Computed values

ScNbN2 (P63/mmc)
functional: LDA
heat of formation: -2.06 eV atom⁻¹

Na3Cr5O8 (P63/mmc)
functional: r2SCAN+U
heat of formation: -2.17 eV atom⁻¹

Hf2TiI6 (R-3m)
functional: r2SCAN+rVV10
heat of formation: -0.81 eV atom⁻¹

Cu (Fm-3m)
functional: PBE
heat of formation: 0.00 eV atom⁻¹

PrCr2B6 (Immm)
functional: PBE
heat of formation: -0.51 eV atom⁻¹

K4RhO5 (I4)
functional: HSE06
heat of formation: -1.05 eV atom⁻¹

KPdCrF6 (P-31c)
functional: r2SCAN+U
heat of formation: -2.53 eV atom⁻¹

Na3P (Fm-3m)
functional: r2SCAN+rVV10
heat of formation: -0.42 eV atom⁻¹
lab value: Na3P (Na3As type, P63/mmc): formation enthalpy = -32 kcal/mol, or -0.347 eV/atom

K2AgF5 (C2)
functional: r2SCAN
heat of formation: -2.12 eV atom⁻¹

NaTaN2 (R-3m)
functional: r2SCANh
heat of formation: -1.12 eV atom⁻¹

tetragonal Ruddlesden-Popper Sr3Hf2O7
functional: r2SCANh
heat of formation: -3.52 eV atom⁻¹

V(OH)2 (P-3m1)
functional: r2SCAN
heat of formation: -1.52 eV atom⁻¹

V2O3 (C2/c)
functional: r2SCAN
heat of formation: -2.65 eV atom⁻¹
lab value: V2O3 (R-3c): formation enthalpy = -296 kcal/mol, or -2.57 eV/atom (298 K)

PbSnMo2S6 (P1)
functional: r2SCAN+rVV10
heat of formation: -0.80 eV atom⁻¹

CsInI4 (I41/a)
functional: HSEsol
heat of formation: -1.00 eV atom⁻¹

Fe6Co3Sn7 (R-3m)
functional: PBE
heat of formation: -0.02 eV atom⁻¹